First-principles data

Within TM, a slab cut parallel to the (100) plane of Ti2MoAl3 (~8 Å thick, indexed on the ordered crystal's axes, outermost Al replaced by Ge) is found to have a workfunction of 3.67 eV.
Within r²SCAN, a slab cut parallel to the (100) plane of Ca6GaAl (~13 Å thick ({110} of the parent tetragonal lattice)) is found to have a workfunction of 2.96 eV.
The (100) surface of Ir3Ni7 (C2/m) (12.6 Å film) was studied in v2-sregTM, where its workfunction equals 4.74 eV.
the AgZnGa(11-20) surface (P3m1) (t_film = 8.8 Å) was studied in OFR2, where its workfunction equals 4.25 eV.
the V3W3Mo(001) surface (P-1) (t_film = 12.1 Å) was studied in r²SCAN+SOC, where its workfunction equals 4.15 eV.
the PtAuSn4(101) surface (P4/mmm) (t_film = 15.2 Å) was studied in GGA-PBEsol, where its workfunction equals 4.19 eV.
A slab cut parallel to the (0001) plane of Sc3Zr (approximately 8 Å thick, with Hf on the outermost Sc sites) was studied in LDA+SOC, where its workfunction equals 4.43 eV.
Within TM, the TaRh3(0001) surface (P63/mmc) (t_film = 8.8 Å) is found to have a workfunction of 5.02 eV.
Within r²SCAN, the IrRhAl2(110) surface (Fm-3m) (t_film = 6.3 Å) is found to have a workfunction of 4.93 eV.
Within GGA-PBEsol, the Sc3RuPd2(101) surface (P4/mmm) (t_film = 9.2 Å) is found to have a workfunction of 3.67 eV.
Within GGA-PBEsol, the MgCoAs(110) surface (Pnma) (t_film = 6.7 Å) is found to have a workfunction of 4.08 eV.
the Sn3TeSe3(100) surface (P21/m) (t_film = 8.8 Å) was studied in r²SCAN, where its workfunction equals 5.03 eV.
the LaY5Bi6(010) surface (C2/m) (t_film = 20.0 Å) was studied in HISS, where its workfunction equals 4.00 eV.
the TaCrGaC(11-20) surface (P-3m1) (t_film = 6.0 Å) was studied in r²SCAN+rVV10, where its workfunction equals 3.97 eV.
the Co2Pd2Ni(11-20) surface (R3m) (t_film = 3.9 Å) was studied in r²SCAN, where its workfunction equals 4.48 eV.
The (110) surface of Ti3RhZn2 (P4mm) (6.6 Å film) was studied in r²SCAN, where its workfunction equals 4.57 eV.
Within WC, the Mg2RhAu(110) surface (P4/mmm) (t_film = 11.4 Å) is found to have a workfunction of 4.13 eV.
The (110) surface of Co2PtNi2Al5 (P4/mmm) (4.0 Å film) was studied in HSE, where its workfunction equals 4.80 eV.
Within HSE, the (010) surface of Y3FeAg (P21/m) (3.8 Å film) is found to have a workfunction of 2.92 eV.
the FeRh2Al3(110) surface (P4/mmm) (t_film = 8.3 Å) was studied in r²SCAN, where its workfunction equals 4.78 eV.
Within LDA, a slab cut parallel to the (110) plane of CuGeP2 (~8 Å thick, indexed on the ordered crystal's axes, outermost P replaced by Sb) is found to have a workfunction of 4.91 eV.
the MgZrRhIn(110) surface (F-43m) (t_film = 7.0 Å) was studied in r²SCAN, where its workfunction equals 3.87 eV.
Within HISS, the HfTiTaPd(110) surface (P4mm) (t_film = 11.4 Å) is found to have a workfunction of 4.10 eV.
A slab cut parallel to the (110) plane of MgPd2Cu (approximately 11 Å thick, with Au on the outermost Cu sites) was studied in vdW-DF, where its workfunction equals 4.32 eV.